DFT results

DFT (r2SCAN) predicts that Ca2AuGa3 in Fmmm, #69 has an imaginary part of the interband dielectric function at 3 eV of 7.3 and an imaginary part of the interband dielectric function at 5 eV of 5.9.
DFT (r2SCAN) predicts that Ca2PtAu in P21/m has an imaginary part of the interband dielectric function at 3 eV of 13 and an imaginary part of the interband dielectric function at 5 eV of 4.6.
DFT (r2SCAN) predicts that CaTaGe3 in P63/mmc, #194 has an imaginary part of the interband dielectric function at 3 eV of 17 and an imaginary part of the interband dielectric function at 5 eV of 7.6.
DFT (r2SCAN) predicts that ScRu2Al2 in P4/mbm, #127 has an imaginary part of the interband dielectric function at 0.5 eV of 37, an imaginary part of the interband dielectric function at 0.75 eV of 37, an imaginary part of the interband dielectric function at 1 eV of 43, an imaginary part of the interband dielectric function at 1.25 eV of 30, an imaginary part of the interband dielectric function at 1.5 eV of 28 and an imaginary part of the interband dielectric function at 2 eV of 22.
DFT (r2SCAN) predicts that CsHg3F9 in P6/mmm, #191 has an imaginary part of the interband dielectric function at 0.5 eV of 7.0, an imaginary part of the interband dielectric function at 0.75 eV of 3.8, an imaginary part of the interband dielectric function at 1 eV of 1.6, an imaginary part of the interband dielectric function at 1.25 eV of 0.80, an imaginary part of the interband dielectric function at 1.5 eV of 0.21 and an imaginary part of the interband dielectric function at 2 eV of 0.09.
DFT (r2SCAN) predicts that Y2Pt3Ge in R-3m, #166 has an imaginary part of the interband dielectric function at 0.5 eV of 74, an imaginary part of the interband dielectric function at 0.75 eV of 49, an imaginary part of the interband dielectric function at 1 eV of 28, an imaginary part of the interband dielectric function at 1.25 eV of 27, an imaginary part of the interband dielectric function at 1.5 eV of 22 and an imaginary part of the interband dielectric function at 2 eV of 15.
DFT (r2SCAN) gives Ca2Rh4InGe3 in P-4m2 an imaginary part of the interband dielectric function at 3 eV of 7.9 and an imaginary part of the interband dielectric function at 5 eV of 6.0.
DFT (r2SCAN) gives VCrCoGa in F-43m, #216 an imaginary part of the interband dielectric function at 3 eV of 20 and an imaginary part of the interband dielectric function at 5 eV of 7.5.
DFT (r2SCAN) gives CaLaPt8Ga2 in P6/mmm an imaginary part of the interband dielectric function at 0.5 eV of 47, an imaginary part of the interband dielectric function at 0.75 eV of 39, an imaginary part of the interband dielectric function at 1 eV of 36, an imaginary part of the interband dielectric function at 1.25 eV of 51, an imaginary part of the interband dielectric function at 1.5 eV of 42 and an imaginary part of the interband dielectric function at 2 eV of 20.
DFT (r2SCAN) gives Pd3Te2 in Cmcm, #63 an imaginary part of the interband dielectric function at 0.5 eV of 68, an imaginary part of the interband dielectric function at 0.75 eV of 45, an imaginary part of the interband dielectric function at 1 eV of 37, an imaginary part of the interband dielectric function at 1.25 eV of 32, an imaginary part of the interband dielectric function at 1.5 eV of 24 and an imaginary part of the interband dielectric function at 2 eV of 11.
DFT (r2SCAN) gives CoRhPt6 in P4/mmm an imaginary part of the interband dielectric function at 3 eV of 13 and an imaginary part of the interband dielectric function at 5 eV of 5.1.
DFT (r2SCAN) predicts that MgHfZr2N in P4/mmm, #123 has an imaginary part of the interband dielectric function at 0.5 eV of 25, an imaginary part of the interband dielectric function at 0.75 eV of 29, an imaginary part of the interband dielectric function at 1 eV of 29, an imaginary part of the interband dielectric function at 1.25 eV of 23, an imaginary part of the interband dielectric function at 1.5 eV of 19 and an imaginary part of the interband dielectric function at 2 eV of 17.
DFT (r2SCAN) gives La4Mg7Ge6 in C2/m, #12 an imaginary part of the interband dielectric function at 3 eV of 18 and an imaginary part of the interband dielectric function at 5 eV of 7.6.
DFT (r2SCAN) predicts that La3Ni7Zn2 in R-3m, #166 has an imaginary part of the interband dielectric function at 0.5 eV of 74, an imaginary part of the interband dielectric function at 0.75 eV of 53, an imaginary part of the interband dielectric function at 1 eV of 41, an imaginary part of the interband dielectric function at 1.25 eV of 43, an imaginary part of the interband dielectric function at 1.5 eV of 34 and an imaginary part of the interband dielectric function at 2 eV of 20.
DFT (r2SCAN) gives LaRu2C2 in Fddd an imaginary part of the interband dielectric function at 3 eV of 16 and an imaginary part of the interband dielectric function at 5 eV of 10.
DFT (r2SCAN) gives CoZn7 in Fm-3m, #225 an imaginary part of the interband dielectric function at 0.5 eV of 42, an imaginary part of the interband dielectric function at 0.75 eV of 37, an imaginary part of the interband dielectric function at 1 eV of 36, an imaginary part of the interband dielectric function at 1.25 eV of 33, an imaginary part of the interband dielectric function at 1.5 eV of 35 and an imaginary part of the interband dielectric function at 2 eV of 35.